First-principles data

Task: estimate the DFT (LDA) result for NbW2MoSi8 (P2/m).
Answer: volume 13.5 Å³/atom